Formula	System	Functional	2ξ from tanh fit of the wall profile [Å]
(112̄0)-oriented 180° wall in LiNbO₃ (R3c)	the Y wall, at -1% biaxial strain across the polar axis	r²SCAN+rVV10	2.5